Q: What does harmonic transition-state theory on optB88-vdW//rev-vdW-DF2 give for the reaction Ru(CH2CHCH2)2(cod)* → Ru(CH2CHCH2)(CH2CHCH)(cod)* + H* on Ru(0001) precovered with 7.5 O per nm² (1.59 nm² cell, cod: 1,5-cyclooctadiene) (remark: the same calculation in rev-vdW-DF2 missed its lab check on clean surfaces' barriers; may be too fast, as any rise to the separated fragments isn't counted)?
A: The log10(k_1/s⁻¹), forward step, T = 200 °C is 6.7, the log10(k_1/s⁻¹), forward step, T = 300 °C is 7.7 and the log10(k_1/s⁻¹), forward step, T = 400 °C is 8.5.

Q: What does DFT-r2SCAN give for an O atom (bonded to 3 Ga at 1.86 to 1.91 Å) in amorphous multicomponent oxide with In, Ga and Zn cations in a mole ratio of 1:4:1 (quenched sample no. 7, free of defects) (remark: such values missed their lab check; a learned potential made the glass)?
A: The C_Q(¹⁷O) is 4.34 MHz and the η (EFG) is 0.60.

Q: What does DFT-r2SCAN give for a substitutional rhenium impurity at the aluminum site (Re_{Al}) in corundum (aluminium oxide) (M_tot = 0 μ_B at q = +4, M_tot = 1 μ_B at q = +3) (remark: an unsure charge correction; such barriers missed their lab check, and real ones can be far lower)?
A: The hole capture barrier E_b (classical, CCD, initial charge state q = +3) is 0.23 eV and the E_b (Marcus), hole capture, q = +3 is 0.23 eV.

Task: estimate the rev-vdW-DF2 result for Co(acac)2 adsorbed on Si-terminated CoSi2(111) precovered with 2.7 N(CH3)2 per nm² (1.49 nm² cell, acac: acetylacetonate).
Answer: q_Bader(ads) -0.68 e, ΔWF on adsorption -0.46 eV and highest adsorbate normal-mode frequency (harmonic approximation) 3102 cm⁻¹

Q: What does r2SCAN+rVV10 give for a SrZrO3–BaZrO3 perovskite superlattice with (111) orientation (alternating layers 3 and 1 cation planes thick, no external stress, P21 structure, pseudocubic setting with a ≤ b ≤ c) (remark: not checked against measurements)?
A: The mean Zr polar displacement ⟨u_a⟩ is 0.000 angstrom, the site-averaged Zr polar displacement δ_b is 0.005 angstrom and the mean Zr polar displacement along the c axis is 0.005 angstrom.

Q: What does TASK on r2SCAN geometries give for α-Ga2O3 (R-3c) with Cl/(Cl+O) = 2.08% (1.3×10²¹ cm⁻³) (periodic dopants in charge state q = 0, undoped lattice parameters from r2SCAN, w/o SOC) (remark: not checked against measurements)?
A: The computed E_C − E_V of the undoped host is 4.579 eV.

Q: What does PBE0-D3(BJ)//ωB97X-D3(BJ) give for the reaction of Ta(OH)F4 with H2O to form Ta(OH)2F3 and HF in the gas phase (remark: the same calculation in ωB97M-V missed its lab check on transition metals' reaction enthalpies)?
A: The H(products) − H(reactants) at 298 K is 29.9 kJ/mol.

Q: What does LC-ωPBE-D3(BJ)/SMD//B3LYP-D4 give for the Si–H bond-breaking reaction of the model silicon cluster Si(SiH3)3-H with water in the aqueous phase (direct path (no adduct), 1 extra explicit water, pure water) (remark: this method missed its lab check)?
A: The Gibbs free energy barrier at 25 °C (largest rise from the reactants or any preceding minimum) is 181.2 kJ/mol and the log10(k_Eyring/s⁻¹) per bond at 25 °C in pure water is -18.9.

Task: estimate the HSE06 ΔSCF on r2SCAN geometries result for a substitutional carbon impurity at the oxygen site next to a substitutional tungsten impurity at the hafnium site (C_{O}–W_{Hf}) in ordered Hf0.5Zr0.5O2 (space group Pc) (polar orthorhombic phase, Hf and Zr in alternate (001) planes, charge -2, on the O site with 2 Hf at 2.13 to 2.25 Å and 2 Zr at 2.13 to 2.26 Å, atom: C with 1 W at 1.87 Å, 2 Zr at 2.19 to 2.26 Å and 1 Hf at 2.25 Å, part of the defect) (remark: such values missed their lab check).
Answer: C 1s BE shift referenced to the carbon-on-oxygen defect with charge -2 1.05 eV

Task: estimate the harmonic transition-state theory on optB88-vdW//rev-vdW-DF2 result for the reaction Ir(EtCp)(chd)* → Ir(EtCp)* + chd* on Ir(211) precovered with 7.7 CO per nm² (1.82 nm² cell, chd: 1,3-cyclohexadiene) (remark: the same calculation in rev-vdW-DF2 missed its lab check on clean surfaces' barriers; an adsorbate's ring lies on the surface, and has nearly left its metal; the barrier may be far too high, as the path may not begin at the reactant's lowest pose; the saddle has no imaginary mode on a rigid slab; may be too fast, as any rise to the separated fragments isn't counted).
Answer: log10(k_1/s⁻¹), forward step, T = 200 °C -1.3, log10(k_1/s⁻¹), forward step, T = 300 °C 1.5 and log10(k_1/s⁻¹), forward step, T = 400 °C 3.4

Q: What does r2SCAN+rVV10 give for the etch step NF3(g) → F (on 1 Si) + NF2 (on 1 Ge) (NF3 breaking its N-F bond) on bare (100) surface of Si0.5Ge0.5, p(2×2) reconstructed with tilted dimers (1.22 nm² slab model) (remark: one random arrangement of the alloy)?
A: The barrier ZPE correction (referenced to the adsorbed initial state) is -0.03 eV, the ZPE correction to the transition-state energy relative to the separated reactants is -0.01 eV, the zero-point vibrational energy (ZPVE) correction to the pre-reaction adsorption energy is 0.02 eV and the zero-point energy difference, product minus isolated reactants is 0.01 eV.

Task: estimate the DFT-HSE06 result for a Ga atom (bonded to 1 O at 1.91 Å and 3 N at 1.93 to 1.94 Å; bonded to the added O; 1.7 Å into the GaN from the interface at the N face (000-1) of GaN) at an N dangling bond (backed by three Ga) with O in place of the N (charge 0; 1.2 Å into the GaN from the interface at the N face (000-1) of GaN) in a stack of GaN(0001)–Al2O3 interface structure (remark: one small model of the interface; the glass has partly ordered).
Answer: ground-state intrinsic atomic orbital (IAO) charge on the gallium atom 0.93 e

Task: estimate the RPBE//rev-vdW-DF2 result for SiClF2 adsorbed on the Si-terminated HfSi(210) surface (b < c < a) (remark: the same calculation in rev-vdW-DF2 missed its lab check).
Answer: energy of formation from HF(g), SiH4(g), HCl(g) and H2(g) -3.55 eV

Q: What does r2SCAN on PBEsol geometries give for amorphous Ru30Ta45C25 (melt-quenched) (remark: a learned potential made the glass)?
A: The density of states at the Fermi energy N(E_F) is 0.51 states/(eV atom).

Q: What does PBEsol on HSE06 geometries give for interstitial Ir in monoclinic HfO2 (space group P21/c) (charge 0, spin 1/2, about C1 symmetry, nucleus: Hf with 7 O at 2.11 to 2.25 Å and 1 Ir at 2.51 Å, 2.51 Å from the atom with the most spin) (remark: this charge is never the stable one)?
A: The Voronoi spin population of the atom is -0.004 electrons.

Q: What does r2SCAN+rVV10 give for polar o-Hf0.5Zr0.5O2 with 6.25% of the cations replaced by Mg and 3.12% of the O sites left vacant as compensation ((001) film, 0% biaxial strain, one Hf15Zr15Mg2O62 SQS)?
A: The average bond length of Mg is 2.075 angstrom.

Q: What does r2SCAN+rVV10 give for the etch step F2(g) → F (on 1 O and 1 Zr) + F (on 1 Zr), with the surface's Zr-O parted (F2 breaking its F-F bond) on bare monoclinic ZrO2(-111) (1.33 nm² cell) (remark: charges from the smooth valence density)?
A: The total Bader charge of the gas-derived atoms in the adsorbed product state is -0.95 e.

Task: estimate the DFT-r2SCAN result for interstitial O near the interface of orthorhombic HfO2(100) on amorphous SiO2 (1.2 Å into the amorphous SiO2 from interface 1, bonded to 2 O at charge +2, bonded to 1 Hf + 1 Si at charge -2, Fermi level at the VBM of orthorhombic HfO2, against O2 molecules) (remark: one site in one model; includes a wider rearrangement of the stack; the defect moves or rebonds away from this site; its depth differs with its charge; not checked against measurements).
Answer: formation energy (q = +2) 0.15 eV and formation energy (q = +1) -0.08 eV

Q: What does DFT-r2SCAN give for a Zn atom (bonded to 4 O at 1.91 to 2.08 Å) in amorphous multicomponent oxide with In, Ga and Zn cations in a mole ratio of 2:1:2 (quenched sample no. 6, free of defects) (remark: such values missed their lab check; a learned potential made the glass)?
A: The C_Q(⁶⁷Zn) is 18.4 MHz and the η (EFG) is 0.77.

Task: estimate the ωB97M-V/SMD//B3LYP-D4 result for the aqueous cleavage of the Sc-N bond of Sc(OH)2(H2O)-NHSc(OH)2(H2O) (a cluster model of ScN) by HCl (3 further explicit waters, etchant at 1 mol/L, its parts already together, a path on which the metal first binds the new group) (remark: this method missed its lab check; includes the metal's uptake of water; the metal may hold too few waters; forms with a further bridge, which can be much lower, were left out).
Answer: ΔG_TS1 relative to the sum of the isolated reactants (Sc–Cl bond making, T = 25 °C) -95.6 kJ/mol and Gibbs free energy change from the separated reactants to the product complex at 25 °C -186.8 kJ/mol

Task: estimate the rev-vdW-DF2 on r2SCAN+rVV10 geometries result for one N2 molecule in amorphous SiOₓ with x = 1.5 (modelled as Si44O66) (at one cell's lowest site, centred 3.05 Å from the nearest atom of the undisturbed glass, closest contact N to O 2.95 Å) (remark: not checked against measurements; the glass is a bond-switching model).
Answer: solution energy (relative to the free gas, negative if bound) -0.27 eV

Task: estimate the optB88-vdW//rev-vdW-DF2 result for the reaction Pt(CH3)3(Cp)* → Pt(CH3)3* + (Cp)* on Si-terminated PtSi(011) (axes b < a < c) precovered with 5.7 I per nm² (lateral cell area: 1.58 nm²) (remark: the same calculation in rev-vdW-DF2 missed its lab check on clean surfaces' barriers; the surface itself rearranges; the layer rearranges into a higher form than its reference, and a lower one may exist; the clean surface's value is doubtful; it binds differently on the clean surface).
Answer: transition-state energy relative to that on the clean surface, both referenced to the gas phase 0.66 eV

Task: estimate the ωB97X-D3(BJ) result for the association complex formed by ScBr3 and SiF4 in the gas phase before they exchange ligands to yield ScBr2F and SiBrF3 (S = 0).
Answer: Sc-Br bond length (bond that breaks during the reaction) 2.43 angstrom, Mayer bond order for the scandium–bromine bond that undergoes cleavage in the reaction 1.04, Si-F bond length (bond that breaks during the reaction) 1.62 angstrom, Mayer bond order for the silicon–fluorine bond that undergoes cleavage in the reaction 0.94, Sc-F internuclear distance for the bond formed in going from reactants to products 2.21 angstrom and Mayer bond order for the scandium–fluorine bond established in the course of the reaction 0.18

Task: estimate the r2SCAN+rVV10 result for Sc,P-codoped polar orthorhombic Hf0.5Zr0.5O2 (Pca2₁) with 6.25% Sc and 6.25% P on the cation sites (σ = 0, single SQS configuration, Hf14Zr14Sc2P2O64).
Answer: cell volume per cation 33.34 Å^3 and avg. polar displacement of anions vs. ideal fluorite lattice sites 0.244 angstrom

Q: What does DFT-HSE06 give for one H substituting for O in amorphous Ga-Sn-Zn oxide (Ga:Sn:Zn = 1:2:4) (averaged over sites) (remark: a learned potential made the glass; not checked against measurements)?
A: The lowest saddle-point energy relative to the metal-bound H state for a single hop to a hydroxyl, q = +1 is 1.41 eV and the minimum one-step diffusion barrier for H hopping between metal neighbors in the +1 charge state is 1.55 eV.

Task: estimate the DD-r2SCAN result for a silicon-on-nitrogen antisite defect next to interstitial hydrogen (Si_{N}–H_{i}) in beta-trisilicon tetranitride (space group P6_3/m) (N sublattice position coordinated by 3 Si atoms, mean separation 1.74 Å, total spin magnetization 1 μB (charge state -1), 0 μB (charge state -2), metastable state of the -2 defect) (remark: one charge is never the lowest (negative U); the pair isn't bound at some charges; such values missed their lab check).
Answer: free-to-bound emission linewidth at 0 K (electron capture in charge state -1) 0.54 eV and PL FWHM (0 K, hole capture, initial charge -2) 0.55 eV

Task: estimate the DFT-HSE06 result for polar orthorhombic (Pca21) Hf0.5Zr0.5O2 with Pr on 12.5% of the cation sites and compensating vacancies on 3.12% of the O sites (stress-free, one quasi-random Hf14Zr14Pr4O62 cell, single domain, axis 1 the long one and 3 along the polarization as counted from fluorite) (remark: not checked against measurements).
Answer: elastic tensor component C11 288 GPa, elastic tensor component C22 362 GPa, elastic tensor component C33 366 GPa, elastic tensor component C23 127 GPa, elastic tensor component C13 97 GPa and elastic tensor component C12 125 GPa

Task: estimate the DFT-r2SCAN result for vacancy-mediated palladium diffusion in trigonal Ni2Al3 intermetallic (space group P-3m1) (on the Al sublattice, in a pair with one Al vacancy) (remark: this method missed its lab check).
Answer: E_a for diffusion at constant c_v 0.87 eV

Task: estimate the r2SCAN+rVV10 + SOC result for interstitial B inside the layer in free-standing monolayer 1T-HfS2 (remark: the same atoms are lower as another defect; such values missed their lab check).
Answer: (+2/+1) charge transition level above the VBM 0.38 eV, (+2/+1) charge transition level below the CBM 1.18 eV and (+2/+1) charge transition level relative to the vacuum level -6.26 eV

Task: estimate the DFT-r2SCAN result for a substitutional magnesium impurity at the indium site next to a substitutional silicon impurity at the indium site (Mg_{In}–Si_{In}) in bixbyite indium sesquioxide (charge 0, C1 symmetry, local vibrational mode: the 2nd highest of 6 found about its light atoms, mainly a stretch of O-Si) (remark: its lab check passed, but had no case like this; the structure may be metastable in r2SCAN; further local modes may be missing).
Answer: ²⁸Si→³⁰Si isotope shift of the harmonic frequency for the defect's Si atom -4.8 cm⁻¹ and harmonic wavenumber shift Δν for ¹⁸O-for-¹⁶O substitution at one oxygen atom 1.69 Å from the defect's silicon -14.1 cm⁻¹

Q: What does LAK ΔSCF on r2SCAN geometries give for a Zn atom (with a share of the trapped electrons; neighbours O at 1.92 and 2.06 Å; nearest metal Zn at 2.42 Å; 1.62 Å from the defect) at an O vacancy (charge 0; the missing O was bonded to 2 Ga and 2 Zn; nearest metals Zn at 1.6 Å, Zn at 1.6 Å, Ga at 1.9 Å, Ga at 2.5 Å and Ga at 3.5 Å) in non-crystalline Ga-Zn oxide of metal composition Ga:Zn = 2:1 (remark: not checked against measurements; a learned potential made the glass)?
A: The zinc 2p core-level binding energy minus its mean value in the film without defects is 0.80 eV.

Q: What does LAK on r2SCAN geometries give for wz-CdS (P6_3mc) with Ga substituting on 6.25% of the Cd sites, 1.2×10²¹ cm⁻³ (non-SOC calculation, ordered array of charge-neutral dopants, undoped r2SCAN+rVV10 cell parameters) (remark: the same calculation in HSE06 missed its lab check)?
A: The ΔE_BM (pristine host, rigid-band model, equal electron density) is 1.521 eV, the optical mass m_opt of the unperturbed host bands filled to the same electron concentration is 0.508 m₀ and the unscreened free-carrier plasma energy from rigid filling of the undoped host's conduction bands to the same electron concentration is 1.84 eV.